r2SCAN+rVV10 gives LiCrP2S6 (C2/c) a mean Bader basin volume V_Bader of Li of 3.7 Å^3, a mean Bader basin volume V_Bader of Cr of 9.8 Å^3, a mean Bader basin volume V_Bader of P of 10.8 Å^3 and a mean Bader basin volume V_Bader of S of 28.2 Å^3.
r2SCAN gives Ti4Mo2Si3C3 (C2/c, no. 15) a ρ × λ (worst axis) of 24.6 ×10⁻¹⁶ Ω m².
HSE06 gives Li4UPu3S8 (R-3m, no. 166) a theoretical E_g of 0.4 eV.
r2SCAN+rVV10 predicts that Ra(H2S)(SH)2 (Pmc21, no. 26) has an electron effective mass parallel to the layers of 0.47 m_0, a density-of-states mass of conduction electrons of 0.53 m_0, an effective density of states for electrons at T = 300 K of 9.6e+18 cm^-3, a gap to the next-higher conduction band of 0.22 eV, a valence-band hole effective mass of 3.8 m_0 and an in-plane effective mass of holes of 3.8 m_0.
r2SCAN predicts that Ti8V2Co (C2/m, no. 12) has an orbital-resolved DOS at E_F for Ti 3d (eV⁻¹ per Ti atom) of 0.71, an orbital-resolved DOS at E_F for V 3d (eV⁻¹ per V atom) of 0.50 and an orbital-resolved DOS at E_F for Co 3d (eV⁻¹ per Co atom) of 0.28.
r2SCAN predicts that V3RhAu (I4mm, no. 107) has an orbital-resolved DOS at E_F for V 3d (eV⁻¹ per V atom) of 0.94, an orbital-resolved DOS at E_F for Rh 4d (eV⁻¹ per Rh atom) of 0.52 and an orbital-resolved DOS at E_F for Au 5d (eV⁻¹ per Au atom) of 0.14.
r2SCAN predicts that Y4RhGa12 (Im-3m, no. 229) has a N(E_F) of 0.27 per eV per atom.
HSE06 predicts that Cu2GaSe3 (Cc, no. 9) has a theoretical E_g of 0.0 eV.